Calculated properties

crystal & symmetry & system & expt. & functional & remark & result \\
\hline
Ca₂Ag₃VO₆ & Fddd & - & - & r²SCAN & - & largest spin moment on one atom 0.000 μB \\
TiPdSi₄ & R3̄m & - & - & GGA-PBE & - & density of states within about 0.2 eV of the Fermi level 0.307 states/eV per atom \\
YPbPI2 & P-6m2 & - & - & LDA & doubtful: it includes the strain energy of another functional's geometry & formation energy -0.62 eV/atom \\
ZrMoP & P6̄2m & - & - & GGA-PBEsol & - & volume 15.6 Å³/atom \\
TaNbN₂ & P3m1 & - & - & GGA-PBEsol & - & volume 12.8 Å³/atom \\
BiGa₂N₃ & P3m1 & - & - & PBE0@PBE & doubtful: the step to a band edge, which was taken from another method's bands, may not hold here & theoretical smallest direct gap 1.348 eV \\
BaMgHfZrO₆ & Pmmm & - & - & BLYP & - & theoretical band gap 2.13 eV \\
wurtzite ZnS & - & +0.75% biaxial strain parallel to (101̄0) & unstrained ZnS (2H, P63mc): band gap = 3.91 eV (2 K, gap at Gamma) & HSE06@PBE & - & theoretical smallest direct gap 3.364 eV \\
Hg4S2SeTe & P3m1 & - & - & GGA-PBE & doubtful & formation energy -0.12 eV/atom \\
BaAlGaO₃F₂ & P6̄2c & - & - & GGA-PBEsol & - & hole mass (harmonic mean over directions) 1.880 m_e \\
ZrWMo2N4 & P-3m1 & +2.4% biaxial strain in the (0001) plane & - & GGA-PBE & - & lattice constant a 2.976 Å; lattice constant c 11.46 Å; density 9.884 g/cm³; mean distance to the nearest neighbour 2.208 Å; shortest distance from Mo to its first shell of neighbours 2.188 Å; longest distance from Mo to its first shell of neighbours 2.247 Å \\
Nb₃ReS₄Se₄ & P3m1 & P = 4 GPa & - & GFN1-xTB (tight binding) & - & volume 15.9 Å³/atom \\
FeCo₂Ni & P4/mmm & - & - & GGA-PBE & - & volume 11.1 Å³/atom \\
VNbSi₂ & Pmmm & - & - & GGA-PBE & - & density of states within about 0.2 eV of the Fermi level 0.640 states/eV per atom; mean Fermi velocity 4.956 10⁵ m/s \\
Mg₂SnSiN₄ & I4̄ & P = 4 GPa & - & PET-OMat-S+D3(BJ) (machine-learned potential) & - & volume 11.9 Å³/atom \\
Ta₃NbC₄ & C2/m & +3% biaxial strain parallel to (001) & - & GGA-PBEsol & - & volume 11.5 Å³/atom \\
In₃AlO₆ & R3 & - & - & GGA-PBEsol & - & mean electron effective mass 0.18 m_e \\
Ni₂PdIn₃ & Cmmm & - & - & PET-OMat-S (machine-learned potential) & - & lowest optical phonon at the zone centre (negative if imaginary) 64.35 cm⁻¹ \\
Mg2NCl & R-3m & +3% shear strain between [11-20] and [1-100] & - & GGA-PBEsol & - & mean distance to the nearest neighbour 2.270 Å; shortest distance from Mg to its first shell of neighbours 2.123 Å; longest distance from Mg to its first shell of neighbours 2.170 Å \\
Sr2HfSnO6 & I4/m & - & - & LDA & doubtful: it includes the strain energy of another functional's geometry & formation energy -3.25 eV/atom \\
CoBr₂ & - & two-dimensional crystal & - & GGA-PBEsol & - & net magnetic moment 1.00 μB/atom \\
Ru3Fe3S8 & R-3m & - & - & MACE-MPA-0 (machine-learned potential) & without LO-TO splitting & highest zone-center phonon frequency 328 cm-1 \\
Mn & Fm-3m & - & Mn (A12, I-43m): Poisson's ratio = 0.236, longitudinal speed of sound = 5560 m/s, transverse speed of sound = 3280 m/s; Mn (cubic): Debye temperature = 410 K (293 K, calorimetric) & PBE+SOC & - & elastic constant C44 180.8 GPa; Poisson's ratio (Hill average) 0.307; longitudinal speed of sound in a polycrystal 7.368 km/s; transverse speed of sound in a polycrystal 3.891 km/s; elastic Debye temperature 586.1 K \\
FeI₃ & P6₃/mcm & - & - & rev-vdW-DF2 & - & net magnetic moment 0.25 μB/atom \\
GeTaNbO₆ & P4₂nm & - & - & PET-OMat-S (machine-learned potential) & - & volume 12.8 Å³/atom \\
CoCu & P6̄m2 & - & - & GGA-PBE & - & volume 11.5 Å³/atom \\
AuLi₃ & P4/mmm & - & - & GGA-PBEsol & - & density 4.709 g/cm³; mean distance to the nearest neighbour 2.551 Å; lattice constant a 2.715 Å; lattice constant c 10.42 Å; mean distance from the Li site to its first shell of neighbours 2.660 Å \\
In₃Ga₄As₃Sb₄ & R3m & - & - & PET-OMAD-S (machine-learned potential) & - & volume 28.4 Å³/atom \\
Mg₃Zn₂O₅ & R3̄m & under biaxial strain of -4.5% in the (0001) plane, other dimensions fixed & - & MACE-MPA-0+D3(BJ) (machine-learned potential) & - & energy relative to the unstrained cell 54.33 meV/atom; mean in-plane stress, positive in tension -22.29 GPa \\
TiSi₃O₈ & P3 & P = 1.5 GPa & - & GLLB-SC & - & theoretical smallest direct gap 6.976 eV \\
TiZr₂Ta₅Si₄ & Cmm2 & -1% [010] uniaxial strain & - & PET-MAD-S 1.6 (machine-learned potential) & - & energy relative to the unstrained cell 1.476 meV/atom; uniaxial stress, positive in tension -2.735 GPa \\
ScNbSi₂ & Amm2 & - & - & rSCAN & doubtful: it includes the strain energy of another functional's geometry & formation energy -0.39 eV/atom \\